Calculated properties

At the r²SCAN level, Sr2MgAu (Amm2, #38) shows a quadrupole coupling size (Au) of 136 MHz and a highest NQR line (Au) of 70.0 MHz.

According to r²SCAN, ZrIrIn5 (P4/mmm, #123) has a quadrupole coupling size (Ir) of 125 MHz and a highest NQR line (Ir) of 62.3 MHz.

According to r²SCAN, CaIr4Zn8 (I4/mmm, #139) has a quadrupole coupling size (Ir) of 617 MHz and a highest NQR line (Ir) of 309 MHz.

At the r²SCAN level, NbIrB3 (Cmcm, #63) shows a quadrupole coupling size (Ir) of 219 MHz and a highest NQR line (Ir) of 114 MHz.

At the r²SCAN+rVV10 level, RbHg2PaBr6 (P2_1/c, #14) shows a quadrupole coupling size (Hg) of 23.0 MHz and a highest NQR line (Hg) of 12.4 MHz.

According to r²SCAN, Sr2Au2Zn (Immm) has a quadrupole coupling size (Au) of 296 MHz and a highest NQR line (Au) of 148 MHz.

According to r²SCAN+U, Li4CoIrO6 (C2) has a quadrupole coupling size (Ir) of 512 MHz and a highest NQR line (Ir) of 261 MHz.

At the r²SCAN+rVV10 level, Pd3AuBi8 (R-3, #148) shows a quadrupole coupling size (Au) of 7.47 MHz and a highest NQR line (Au) of 3.74 MHz.